PBE0-D3(BJ) predicts that the gas-phase reaction Ag(hfac)(NCMe) → Ag(hfac) + MeCN (NCMe: acetonitrile, hfac: hexafluoroacetylacetonato) has an Ag-N bond distance to the departing ligand in the reactant complex of 2.097 Å, a summed Wiberg-Mayer bond order to the departing ligand of 0.32, a reciprocal of the compliance constant of the bond that breaks of 103 N/m, a QTAIM charge of the leaving ligand in the reactant of 0.08 e and an electronic bond dissociation energy without fragment relaxation of 107 kJ mol⁻¹.

PBE0-D3(BJ) gives the gas-phase reaction Ag(hfac)(NMe3) → Ag(hfac) + NMe3 (hfac: hexafluoroacetylacetonato) an Ag-N bond distance to the departing ligand in the reactant complex of 2.195 Å, a summed Wiberg-Mayer bond order to the departing ligand of 0.29, a reciprocal of the compliance constant of the bond that breaks of 100 N/m, a QTAIM charge of the leaving ligand in the reactant of 0.18 e and an electronic bond dissociation energy without fragment relaxation of 133 kJ mol⁻¹.

PBE0-D3(BJ) gives the gas-phase reaction Ag(NH2) → Ag + NH2 an Ag-N bond distance to the departing ligand in the reactant complex of 2.050 Å, a summed Wiberg-Mayer bond order to the departing ligand of 0.86, a reciprocal of the compliance constant of the bond that breaks of 182 N/m, a QTAIM charge of the leaving ligand in the reactant of -0.39 e and an electronic bond dissociation energy without fragment relaxation of 177 kJ mol⁻¹.